Relaxed structures from a DFT study of Re on Zr's site in HfZrO4 (P21)

They can include metastable forms and reference structures, such as a clean host or a free molecule. Learned potentials proposed many of the starting structures, and made any amorphous part.

A periodic cell (Hf16O64ReZr15, charge +2, atomic moments summing to 1 μB), relaxed in r2SCAN with forces of up to 0.20 eV/Å left:
96
Lattice="-0.0046 0 10.5321 10.0993 0 5.2652 -0.0023 10.1551 5.266" pbc="T T T"
O 2.151 0.759 1.914
Re 1.24 2.427 2.308
O 2.571 3.039 3.334
O 0.246 1.391 3.708
O 5.252 1.241 3.862
O 0.185 6.342 3.873
O 0.101 3.866 4.178
O 7.925 0.694 4.539
O 2.845 5.78 4.534
O 2.895 0.675 4.558
Hf 3.887 2.446 5.172
Hf 1.169 5.068 5.449
O 2.225 3.274 5.956
O 7.271 3.268 5.962
O 2.238 8.385 5.98
O 9.997 1.277 6.41
O 4.883 1.229 6.472
O 4.86 6.303 6.451
O 4.88 3.761 6.683
O 2.206 0.698 7.167
O 7.257 0.708 7.152
O 7.202 5.735 7.177
O 2.172 5.798 7.191
Zr 1.194 2.504 7.729
Zr 6.258 2.528 7.74
Zr 1.184 7.613 7.727
Zr 6.265 7.563 7.728
Zr 8.939 -0.001 8.047
Zr 8.924 5.05 8.114
Zr 3.866 5.058 8.056
Zr 3.927 10.098 8.071
O 2.863 3.247 8.65
O 7.93 3.233 8.622
O 2.894 8.311 8.615
O 7.952 8.304 8.601
O 0.166 1.231 9.06
O 5.249 1.244 9.129
O 0.2 6.337 9.14
O 5.218 6.322 9.13
O 5.253 3.782 9.328
O 0.209 8.914 9.317
O 5.258 8.863 9.318
O 0.149 3.779 9.398
O 2.853 0.721 9.809
O 7.949 0.717 9.807
O 2.851 5.784 9.846
O 7.873 5.828 9.816
Hf 3.925 2.483 10.323
Hf 8.92 2.538 10.38
Hf 3.889 7.591 10.353
Hf 8.937 7.602 10.355
Hf 1.169 5.068 10.681
Hf 6.223 5.063 10.689
Hf 1.232 10.095 10.702
Hf 6.248 10.114 10.693
O 2.133 3.127 11.245
O 7.222 3.274 11.233
O 2.22 8.316 11.242
O 7.264 8.336 11.231
O 9.953 1.224 11.647
O 4.853 1.223 11.728
O 4.851 6.329 11.747
O 9.893 6.336 11.742
O 4.766 3.767 11.936
O 4.892 8.858 11.929
O 9.933 8.888 11.905
O 9.924 3.772 12.003
O 7.231 0.727 12.427
O 2.162 5.715 12.439
O 7.197 5.755 12.448
Zr 6.199 2.526 12.979
Zr 1.198 7.562 13.003
Zr 6.27 7.609 13.002
Zr 8.906 5.07 13.344
Zr 3.904 5.152 13.312
Zr 3.888 10.109 13.327
O 7.871 3.252 13.893
O 2.902 8.28 13.879
O 7.971 8.32 13.872
O 5.251 6.336 14.396
O 5.073 3.775 14.583
O 0.21 8.856 14.565
O 5.258 8.862 14.603
O 7.884 5.822 15.091
Hf 8.872 2.475 15.577
Hf 3.895 7.59 15.64
Hf 8.943 7.596 15.626
Hf 1.177 10.09 15.884
Hf 6.218 5.038 15.961
Hf 6.261 10.123 15.961
O 7.288 8.356 16.507
O 9.888 6.261 16.994
O 4.9 8.842 17.2
O 9.949 8.825 17.19
O 10.024 3.689 17.327
Zr 8.917 10.11 18.533

A periodic cell (Hf16O64ReZr15, charge -3), relaxed in r2SCAN with forces of up to 0.39 eV/Å left:
96
Lattice="-0.0046 0 10.5321 10.0993 0 5.2652 -0.0023 10.1551 5.266" pbc="T T T"
Re 1.713 2.038 2.163
Zr 3.77 0.066 2.775
O 2.901 3.255 3.322
O 0.322 1.332 3.907
O 5.258 1.319 3.883
O 0.183 6.425 3.865
O 0.053 3.967 4.193
O 7.916 0.752 4.585
O 2.868 5.776 4.578
O 2.94 0.66 4.673
Hf 3.87 2.555 5.078
Hf 6.226 0.027 5.438
Hf 1.17 0.065 5.436
Hf 1.161 5.117 5.445
O 2.114 8.175 5.859
O 2.192 3.273 5.975
O 7.193 3.254 5.958
O 4.86 1.289 6.486
O 9.938 1.307 6.505
O 4.842 6.352 6.472
O 4.836 3.817 6.697
O 2.139 0.704 7.245
O 7.23 0.707 7.198
O 2.126 5.752 7.244
O 7.19 5.785 7.213
O 1.807 10.151 7.394
Zr 6.196 7.644 7.737
Zr 1.189 7.705 7.702
Zr 1.183 2.591 7.758
Zr 6.21 2.554 7.761
Zr 3.887 0.012 8.06
Zr 9.018 0.102 8.063
Zr 3.835 5.065 8.131
Zr 8.956 5.068 8.071
O 7.928 3.236 8.603
O 2.946 8.21 8.589
O 7.922 8.364 8.591
O 2.89 3.179 8.688
O 5.249 1.258 9.145
O 0.168 6.415 9.134
O 5.214 6.359 9.131
O 0.194 1.333 9.163
O 0.231 3.863 9.323
O 0.187 8.933 9.325
O 5.238 8.925 9.318
O 5.235 3.811 9.368
O 7.959 0.741 9.828
O 7.858 5.86 9.836
O 2.926 0.581 9.893
O 2.842 5.81 9.868
Hf 8.979 2.583 10.347
Hf 8.898 7.637 10.339
Hf 3.868 7.633 10.359
Hf 3.749 2.429 10.527
Hf 6.251 0.006 10.68
Hf 6.214 5.061 10.701
Hf 1.119 5.14 10.766
O 7.294 3.301 11.247
O 7.195 8.34 11.202
O 2.177 8.378 11.209
O 2.23 3.49 11.32
O 4.95 1.244 11.739
O 4.849 6.34 11.72
O 9.882 6.372 11.739
O 9.908 1.33 11.766
O 4.858 8.894 11.932
O 9.797 8.881 11.863
O 4.9 3.791 11.983
O 9.93 3.843 11.99
O 7.238 0.721 12.447
O 7.205 5.79 12.476
O 2.135 5.894 12.478
Zr 6.256 2.558 13.024
Zr 6.241 7.628 12.997
Zr 1.16 7.701 12.992
Zr 8.927 0.067 13.349
Zr 3.805 5.065 13.309
Zr 8.93 5.124 13.34
O 2.914 8.315 13.846
O 7.957 3.278 13.91
O 7.941 8.351 13.863
O 5.217 6.352 14.388
O 5.232 3.838 14.624
O 0.17 8.944 14.553
O 5.269 8.886 14.576
O 7.889 5.848 15.115
Hf 3.881 7.607 15.606
Hf 8.915 7.669 15.612
Hf 8.968 2.61 15.686
Hf 6.217 5.082 15.994
Hf 1.16 10.146 15.981
O 7.225 8.357 16.496
O 9.887 6.461 17.025
O 9.75 3.958 17.066
O 4.819 8.893 17.162
O 9.892 8.968 17.171

A periodic cell (Hf32O128ReZr31, charge +3), relaxed in r2SCAN:
192
Lattice="10.1016 -10.1551 -0.0009 -10.1016 -10.1551 0.0009 -10.097 0 -10.5312" pbc="T T T"
Hf -14.002 -15.216 -10.372
Hf -8.931 -15.213 -10.394
Hf -19.054 -10.155 -10.421
Hf -13.982 -10.163 -10.363
Hf -8.936 -10.172 -10.366
Hf -3.906 -10.155 -10.37
Hf -13.981 -5.083 -10.38
Hf -8.948 -5.078 -10.373
O -8.028 -17.163 -9.766
O -7.914 -11.977 -9.829
O -12.956 -11.945 -9.831
O -2.841 -11.934 -9.826
O -12.997 -6.891 -9.847
O -7.909 -6.862 -9.836
O -2.8 -6.825 -9.809
O -7.871 -1.696 -9.793
O -10.244 -18.964 -9.357
O -10.308 -8.899 -9.358
O -10.326 -14.036 -9.341
O -5.256 -13.956 -9.325
O -15.385 -8.9 -9.322
O -5.25 -8.872 -9.332
O -10.308 -3.786 -9.337
O -5.262 -3.798 -9.339
O -0.178 -11.385 -9.15
O -5.332 -16.517 -9.135
O -10.29 -11.462 -9.126
O -15.337 -11.422 -9.12
O -5.235 -11.418 -9.139
O -10.311 -6.346 -9.138
O -5.23 -6.34 -9.134
O -10.185 -16.584 -8.974
O -8.016 -19.408 -8.557
O -7.947 -14.563 -8.633
O -13.013 -14.508 -8.617
O -2.914 -14.532 -8.623
O -7.954 -9.455 -8.616
O -13.012 -9.439 -8.612
O -2.884 -9.415 -8.641
O -7.952 -4.336 -8.627
Re -8.967 -17.759 -8.11
Zr -13.98 -12.681 -8.068
Zr -8.917 -12.708 -8.062
Zr -3.862 -12.674 -8.075
Zr -13.989 -7.615 -8.079
Zr -8.934 -7.613 -8.076
Zr -3.889 -7.591 -8.066
Zr -8.931 -2.522 -8.07
Zr -6.199 -15.138 -7.771
Zr -1.229 -10.176 -7.778
Zr -11.352 -15.198 -7.701
Zr -16.321 -10.163 -7.718
Zr -11.292 -10.162 -7.749
Zr -6.244 -10.145 -7.739
Zr -11.3 -5.059 -7.732
Zr -6.258 -5.07 -7.74
O -7.481 -17.195 -7.288
O -12.265 -12.001 -7.187
O -7.203 -12.011 -7.204
O -2.154 -11.976 -7.199
O -12.319 -6.882 -7.181
O -7.227 -6.907 -7.191
O -2.16 -6.884 -7.179
O -7.241 -1.794 -7.17
O 0.222 -8.769 -6.886
O -9.934 -13.99 -6.666
O -4.857 -13.953 -6.68
O -14.991 -8.884 -6.669
O -9.939 -8.886 -6.689
O -4.857 -8.885 -6.677
O -9.933 -3.777 -6.668
O -4.882 -3.803 -6.669
O -9.825 -16.564 -6.556
O -5.029 -16.505 -6.487
O -14.976 -11.41 -6.479
O -9.902 -11.434 -6.475
O -4.854 -11.42 -6.472
O 0.18 -11.355 -6.467
O -9.934 -6.338 -6.467
O -4.869 -6.345 -6.47
O -7.257 -14.514 -6.015
O -2.222 -14.476 -5.972
O -12.311 -9.424 -5.981
O -7.254 -9.419 -5.976
O -2.153 -9.409 -5.991
O 2.848 -9.427 -5.968
O -2.207 -4.352 -5.965
O -7.271 -4.328 -5.972
Hf -6.208 -17.831 -5.362
Hf -11.27 -12.69 -5.436
Hf -6.222 -12.689 -5.439
Hf -1.172 -12.686 -5.429
Hf -11.294 -7.622 -5.447
Hf -6.236 -7.624 -5.442
Hf -1.207 -7.609 -5.44
Hf -6.221 -2.55 -5.438
Hf -8.916 -15.225 -5.102
Hf -3.893 -15.25 -5.111
Hf -13.963 -10.175 -5.096
Hf -8.932 -10.156 -5.112
Hf -3.87 -10.151 -5.106
Hf 1.232 -10.224 -5.058
Hf -8.941 -5.082 -5.094
Hf -3.905 -5.082 -5.095
O -2.89 -17.048 -4.594
O -7.896 -11.956 -4.572
O -2.841 -11.938 -4.566
O -7.904 -6.877 -4.553
O -2.858 -6.883 -4.576
O 2.209 -6.873 -4.625
O -2.851 -1.802 -4.57
O 2.206 -11.972 -4.54
O -0.151 -8.896 -4.167
O -5.258 -13.973 -4.084
O -0.212 -13.966 -4.061
O -10.306 -8.889 -4.09
O -5.246 -8.892 -4.074
O 4.853 -8.898 -4.06
O -5.265 -3.816 -4.066
O -0.2 -3.81 -4.074
O -5.249 -16.518 -3.858
O -10.282 -11.432 -3.877
O -5.227 -11.425 -3.873
O 4.866 -11.434 -3.867
O -5.244 -6.355 -3.86
O -0.191 -6.349 -3.92
O -0.198 -16.509 -3.849
O -0.169 -11.439 -3.848
O -2.904 -19.605 -3.351
O -7.948 -14.534 -3.377
O -2.917 -14.543 -3.363
O -2.881 -9.433 -3.368
O -2.909 -4.381 -3.355
O 2.14 -14.541 -3.333
O -7.949 -9.442 -3.349
O 2.178 -9.443 -3.342
Zr -3.889 -17.768 -2.802
Zr -8.923 -12.699 -2.809
Zr -3.874 -12.697 -2.805
Zr 1.171 -12.709 -2.776
Zr -8.934 -7.618 -2.809
Zr -3.874 -7.616 -2.801
Zr 1.168 -7.618 -2.822
Zr -3.878 -2.548 -2.8
Zr -6.245 -15.226 -2.466
Zr -1.208 -15.222 -2.473
Zr -11.298 -10.17 -2.51
Zr -6.244 -10.163 -2.486
Zr -1.197 -10.169 -2.482
Zr 3.866 -10.17 -2.451
Zr -6.246 -5.081 -2.472
Zr -1.193 -5.075 -2.486
O -2.182 -17.071 -1.95
O -7.228 -11.979 -1.92
O -2.167 -11.996 -1.924
O 2.883 -11.997 -1.911
O -2.168 -6.907 -1.936
O 2.875 -6.916 -1.945
O -2.167 -1.84 -1.936
O -7.27 -6.886 -1.85
O -4.89 -13.96 -1.409
O 0.179 -13.98 -1.39
O -9.947 -8.903 -1.44
O -4.903 -8.879 -1.399
O 0.158 -8.89 -1.448
O 5.224 -8.893 -1.403
O -4.895 -3.816 -1.401
O 0.161 -3.811 -1.416
O -4.869 -16.504 -1.196
O -9.912 -11.428 -1.21
O -4.869 -11.421 -1.202
O 0.178 -11.435 -1.194
O 5.24 -11.432 -1.201
O -4.871 -6.356 -1.207
O 0.183 -6.351 -1.224
O 0.138 -16.509 -1.135
O -2.23 -14.483 -0.721
O 2.834 -14.505 -0.687
O -7.273 -9.412 -0.686
O -2.224 -9.417 -0.719
O 2.838 -9.425 -0.699
O 7.89 -9.423 -0.714
O -2.225 -4.336 -0.715
O 2.817 -4.316 -0.718
Hf -1.252 -17.812 -0.239
Hf -6.239 -12.683 -0.171
Hf -1.195 -12.703 -0.168
Hf 3.864 -12.688 -0.172
Hf -6.214 -7.644 -0.192
Hf -1.194 -7.623 -0.187
Hf 3.852 -7.618 -0.176
Hf -1.192 -2.544 -0.189

A periodic cell (Hf32O128ReZr31, charge +1, atomic moments summing to 1.9 μB), relaxed in r2SCAN:
192
Lattice="10.1016 -10.1551 -0.0009 -10.1016 -10.1551 0.0009 -10.097 0 -10.5312" pbc="T T T"
Hf -13.984 -15.22 -10.363
Hf -8.918 -15.226 -10.36
Hf -13.971 -10.153 -10.362
Hf -8.926 -10.154 -10.361
Hf -3.88 -10.155 -10.359
Hf -19.038 -10.142 -10.383
Hf -13.975 -5.077 -10.366
Hf -8.931 -5.072 -10.363
O -7.927 -17.049 -9.767
O -12.949 -11.951 -9.832
O -7.9 -11.952 -9.831
O -2.845 -11.95 -9.829
O -12.956 -6.878 -9.835
O -7.896 -6.864 -9.829
O -2.822 -6.848 -9.819
O -7.875 -1.724 -9.804
O -10.31 -13.994 -9.338
O -5.249 -13.964 -9.332
O -15.349 -8.887 -9.33
O -10.295 -8.882 -9.337
O -5.238 -8.876 -9.33
O -0.164 -8.832 -9.296
O -10.293 -3.787 -9.334
O -5.248 -3.797 -9.334
O -10.214 -16.547 -9.07
O -5.248 -16.507 -9.131
O -15.327 -11.417 -9.122
O -10.283 -11.433 -9.127
O -5.227 -11.42 -9.126
O -0.173 -11.389 -9.132
O -10.286 -6.338 -9.129
O -5.225 -6.34 -9.128
O -7.955 -19.442 -8.591
O -12.997 -14.52 -8.61
O -7.939 -14.506 -8.621
O -2.893 -14.527 -8.615
O -12.993 -9.445 -8.609
O -7.942 -9.445 -8.609
O -2.882 -9.435 -8.614
O -7.94 -4.348 -8.616
Re -8.944 -17.788 -8.111
Zr -13.966 -12.682 -8.064
Zr -8.915 -12.684 -8.063
Zr -3.865 -12.689 -8.062
Zr -13.969 -7.609 -8.068
Zr -8.919 -7.606 -8.066
Zr -3.867 -7.599 -8.061
Zr -8.922 -2.52 -8.063
Zr -6.247 -15.222 -7.754
Zr -11.293 -15.22 -7.727
Zr -16.322 -10.145 -7.726
Zr -11.283 -10.148 -7.734
Zr -6.233 -10.143 -7.731
Zr -1.186 -10.14 -7.731
Zr -11.286 -5.062 -7.731
Zr -6.238 -5.066 -7.734
O -7.326 -17.133 -7.212
O -12.255 -11.99 -7.186
O -7.208 -11.984 -7.189
O -2.154 -11.977 -7.192
O -12.276 -6.896 -7.182
O -7.211 -6.904 -7.186
O -2.151 -6.9 -7.184
O -7.218 -1.81 -7.186
O -9.924 -13.968 -6.67
O -4.877 -13.971 -6.682
O -14.971 -8.889 -6.676
O -9.922 -8.88 -6.67
O -4.856 -8.883 -6.668
O 0.247 -8.832 -6.719
O -9.923 -3.792 -6.669
O -4.87 -3.803 -6.67
O -9.844 -16.528 -6.54
O -4.931 -16.511 -6.474
O -14.96 -11.415 -6.469
O -9.903 -11.422 -6.462
O -4.851 -11.423 -6.463
O 0.192 -11.396 -6.463
O -9.912 -6.338 -6.462
O -4.855 -6.341 -6.464
O -7.254 -14.502 -5.982
O -2.214 -14.483 -5.97
O 2.875 -9.452 -5.955
O -12.303 -9.414 -5.967
O -7.249 -9.411 -5.964
O -2.166 -9.409 -5.964
O -7.258 -4.327 -5.97
O -2.193 -4.349 -5.967
Hf -6.248 -17.797 -5.429
Hf -11.271 -12.692 -5.432
Hf -6.223 -12.693 -5.441
Hf -1.173 -12.687 -5.435
Hf -11.278 -7.615 -5.436
Hf -6.223 -7.614 -5.436
Hf -1.164 -7.604 -5.447
Hf -6.222 -2.536 -5.436
Hf -8.92 -15.233 -5.108
Hf -3.892 -15.241 -5.106
Hf -13.975 -10.155 -5.094
Hf -8.926 -10.15 -5.097
Hf -3.869 -10.151 -5.095
Hf 1.195 -10.165 -5.086
Hf -8.929 -5.074 -5.093
Hf -3.879 -5.078 -5.094
O -2.863 -17.034 -4.577
O 2.204 -11.958 -4.56
O -7.895 -11.95 -4.565
O -2.844 -11.946 -4.566
O -7.895 -6.872 -4.554
O -2.845 -6.879 -4.57
O 2.2 -6.875 -4.567
O -2.848 -1.797 -4.567
O -5.248 -13.96 -4.075
O -0.199 -13.959 -4.067
O -10.298 -8.88 -4.065
O -5.244 -8.882 -4.068
O -0.184 -8.882 -4.09
O 4.852 -8.881 -4.069
O -5.249 -3.804 -4.067
O -0.191 -3.803 -4.072
O -5.241 -16.498 -3.862
O -0.185 -16.498 -3.856
O -10.279 -11.421 -3.86
O -5.228 -11.419 -3.863
O -0.176 -11.422 -3.859
O 4.871 -11.421 -3.863
O -5.231 -6.346 -3.857
O -0.185 -6.34 -3.898
O -7.941 -14.528 -3.357
O -2.903 -14.532 -3.353
O -2.898 -19.603 -3.339
O 2.154 -14.529 -3.339
O -7.944 -9.441 -3.337
O -2.891 -9.447 -3.346
O 2.163 -9.444 -3.34
O -2.894 -4.369 -3.348
Zr -3.88 -17.758 -2.805
Zr -8.915 -12.69 -2.804
Zr -3.867 -12.688 -2.801
Zr 1.181 -12.687 -2.793
Zr -8.922 -7.604 -2.798
Zr -3.864 -7.61 -2.798
Zr 1.18 -7.605 -2.803
Zr -3.869 -2.532 -2.799
Zr -6.237 -15.222 -2.466
Zr -1.193 -15.218 -2.47
Zr -11.288 -10.149 -2.477
Zr -6.233 -10.148 -2.471
Zr -1.183 -10.15 -2.472
Zr 3.868 -10.149 -2.461
Zr -6.236 -5.071 -2.466
Zr -1.183 -5.066 -2.475
O -2.165 -17.068 -1.93
O -7.214 -11.979 -1.916
O -2.158 -11.989 -1.923
O 2.893 -11.99 -1.92
O -7.234 -6.897 -1.883
O -2.155 -6.905 -1.928
O 2.889 -6.907 -1.923
O -2.158 -1.827 -1.926
O -4.878 -13.954 -1.404
O 0.181 -13.962 -1.401
O -9.923 -8.882 -1.4
O -4.882 -8.877 -1.399
O 0.177 -8.881 -1.413
O 5.235 -8.883 -1.402
O -4.876 -3.806 -1.404
O 0.176 -3.801 -1.409
O -4.857 -16.497 -1.196
O 0.173 -16.495 -1.174
O -9.904 -11.415 -1.196
O -4.859 -11.417 -1.196
O 0.193 -11.42 -1.197
O 5.246 -11.421 -1.198
O -4.861 -6.345 -1.198
O 0.195 -6.339 -1.21
O -2.212 -14.487 -0.709
O 2.849 -14.497 -0.694
O -7.257 -9.41 -0.686
O -2.205 -9.41 -0.706
O 2.848 -9.413 -0.698
O 7.911 -9.416 -0.689
O -2.207 -4.332 -0.707
O 2.834 -4.317 -0.704
Hf -1.2 -17.776 -0.193
Hf -6.228 -12.681 -0.167
Hf -1.177 -12.694 -0.172
Hf 3.876 -12.689 -0.166
Hf -6.223 -7.619 -0.162
Hf -1.176 -7.613 -0.174
Hf 3.872 -7.613 -0.169
Hf -1.18 -2.535 -0.175

A periodic cell (Hf32O128ReZr31, charge -1, atomic moments summing to 2 μB), relaxed in r2SCAN:
192
Lattice="10.1016 -10.1551 -0.0009 -10.1016 -10.1551 0.0009 -10.097 0 -10.5312" pbc="T T T"
Hf -13.966 -15.231 -10.351
Hf -13.97 -10.159 -10.356
Hf -3.873 -10.155 -10.355
Hf -8.924 -10.143 -10.364
Hf -13.968 -5.065 -10.358
Hf -8.92 -5.066 -10.351
Hf -8.923 -15.209 -10.345
Hf -19.015 -10.125 -10.335
O -7.81 -16.937 -9.855
O -12.94 -11.958 -9.831
O -2.855 -11.958 -9.832
O -7.897 -11.932 -9.842
O -12.935 -6.872 -9.825
O -7.892 -6.873 -9.825
O -2.834 -6.87 -9.832
O -7.901 -1.83 -9.848
O -10.308 -13.962 -9.33
O -5.246 -13.968 -9.345
O -15.357 -8.892 -9.32
O -10.29 -8.872 -9.328
O -5.257 -8.885 -9.337
O -0.304 -8.932 -9.318
O -10.294 -3.802 -9.324
O -5.238 -3.812 -9.332
O -10.205 -16.528 -9.092
O -5.19 -16.501 -9.14
O -15.307 -11.443 -9.118
O -10.285 -11.409 -9.133
O -5.237 -11.426 -9.122
O -0.188 -11.428 -9.129
O -10.276 -6.337 -9.109
O -5.227 -6.347 -9.128
O -12.982 -14.542 -8.6
O -7.939 -14.461 -8.62
O -2.888 -14.526 -8.606
O -2.922 -9.465 -8.596
O -12.99 -9.442 -8.611
O -7.944 -9.446 -8.604
O -7.944 -4.375 -8.595
O -7.969 -19.844 -8.502
Re -8.845 -18.015 -8.414
Zr -13.937 -12.718 -8.054
Zr -8.925 -12.66 -8.066
Zr -3.878 -12.701 -8.058
Zr -13.964 -7.604 -8.058
Zr -8.912 -7.599 -8.059
Zr -3.867 -7.613 -8.063
Zr -8.908 -2.511 -8.072
Zr -6.303 -15.295 -7.759
Zr -11.239 -15.26 -7.706
Zr -16.279 -10.191 -7.703
Zr -11.279 -10.128 -7.727
Zr -6.233 -10.146 -7.73
Zr -1.182 -10.128 -7.715
Zr -11.28 -5.056 -7.725
Zr -6.23 -5.068 -7.73
O -7.254 -17.149 -7.283
O -12.253 -11.957 -7.19
O -7.218 -11.971 -7.184
O -2.162 -11.999 -7.186
O -12.262 -6.899 -7.18
O -7.202 -6.911 -7.185
O -2.183 -6.919 -7.195
O -7.173 -1.889 -7.186
O -4.894 -13.987 -6.688
O -9.914 -13.911 -6.674
O -14.943 -8.893 -6.662
O -9.916 -8.863 -6.663
O -4.869 -8.885 -6.663
O 0.213 -8.81 -6.74
O -9.914 -3.789 -6.665
O -4.875 -3.812 -6.667
O -4.894 -16.516 -6.471
O -9.906 -11.388 -6.462
O -4.858 -11.43 -6.459
O 0.197 -11.4 -6.468
O -9.906 -6.33 -6.456
O -4.855 -6.343 -6.459
O -14.936 -11.434 -6.449
O 0.011 -6.2 -6.289
O -7.263 -14.511 -5.973
O -2.208 -14.488 -5.963
O -12.295 -9.402 -5.96
O -7.251 -9.406 -5.961
O -2.19 -9.429 -5.966
O -7.244 -4.354 -5.951
O -2.229 -4.278 -5.981
O 2.895 -9.462 -5.94
Hf -6.279 -17.786 -5.483
Hf -11.271 -12.678 -5.439
Hf -6.233 -12.71 -5.449
Hf -1.174 -12.683 -5.441
Hf -11.273 -7.603 -5.428
Hf -6.22 -7.608 -5.428
Hf -1.159 -7.603 -5.439
Hf -6.225 -2.544 -5.426
Hf -8.947 -15.224 -5.079
Hf -3.899 -15.236 -5.112
Hf -3.877 -10.155 -5.096
Hf -13.977 -10.139 -5.084
Hf -8.924 -10.143 -5.088
Hf 1.177 -10.126 -5.125
Hf -8.928 -5.067 -5.091
Hf -3.866 -5.068 -5.099
O -2.853 -17.024 -4.569
O -7.899 -11.951 -4.568
O -2.849 -11.949 -4.563
O 2.197 -11.95 -4.575
O -7.901 -6.872 -4.564
O -2.836 -6.852 -4.559
O 2.187 -6.878 -4.576
O -2.84 -1.78 -4.555
O -5.245 -13.953 -4.074
O -0.199 -13.95 -4.066
O -10.292 -8.869 -4.06
O -5.242 -8.878 -4.064
O -0.186 -8.874 -4.084
O 4.849 -8.865 -4.073
O -5.237 -3.802 -4.063
O -0.207 -3.791 -4.057
O -5.239 -16.489 -3.867
O -0.177 -16.49 -3.854
O -10.277 -11.406 -3.856
O -5.23 -11.417 -3.859
O -0.181 -11.41 -3.871
O 4.874 -11.414 -3.858
O -5.23 -6.338 -3.862
O -0.159 -6.344 -3.768
O -2.9 -14.527 -3.351
O -2.892 -19.589 -3.341
O -7.94 -14.507 -3.323
O 2.159 -14.516 -3.344
O -7.941 -9.442 -3.33
O -2.888 -9.44 -3.349
O 2.154 -9.45 -3.347
O -2.89 -4.363 -3.337
Zr -3.881 -17.752 -2.805
Zr -8.916 -12.67 -2.789
Zr -3.866 -12.685 -2.8
Zr 1.185 -12.669 -2.805
Zr -8.91 -7.595 -2.788
Zr -3.855 -7.596 -2.807
Zr 1.192 -7.606 -2.781
Zr -3.859 -2.521 -2.795
Zr -6.232 -15.218 -2.47
Zr -1.188 -15.213 -2.469
Zr -11.28 -10.134 -2.458
Zr -6.228 -10.143 -2.458
Zr -1.18 -10.14 -2.476
Zr 3.867 -10.137 -2.476
Zr -6.231 -5.058 -2.469
Zr -1.179 -5.059 -2.451
O -2.158 -17.058 -1.926
O -7.2 -11.981 -1.923
O -2.154 -11.983 -1.927
O 2.895 -11.979 -1.928
O -7.191 -6.906 -1.931
O -2.159 -6.904 -1.909
O 2.899 -6.899 -1.921
O -2.153 -1.82 -1.916
O -4.867 -13.958 -1.406
O 0.18 -13.945 -1.407
O -9.924 -8.856 -1.397
O -4.851 -8.878 -1.404
O 0.176 -8.878 -1.407
O 5.228 -8.877 -1.406
O -4.867 -3.798 -1.407
O 0.189 -3.79 -1.392
O -4.849 -16.493 -1.197
O 0.198 -16.477 -1.187
O -9.902 -11.394 -1.195
O -4.851 -11.417 -1.195
O 0.196 -11.41 -1.204
O 5.243 -11.415 -1.196
O -4.839 -6.332 -1.209
O 0.196 -6.337 -1.162
O -2.203 -14.485 -0.705
O 2.846 -14.478 -0.711
O -7.236 -9.4 -0.682
O -2.198 -9.42 -0.697
O 2.841 -9.399 -0.707
O 7.892 -9.403 -0.702
O -2.195 -4.324 -0.69
O 2.86 -4.342 -0.689
Hf -1.17 -17.755 -0.179
Hf -6.22 -12.698 -0.166
Hf -1.17 -12.688 -0.172
Hf 3.876 -12.691 -0.167
Hf -6.182 -7.609 -0.181
Hf -1.173 -7.611 -0.163
Hf 3.881 -7.606 -0.17
Hf -1.164 -2.517 -0.157
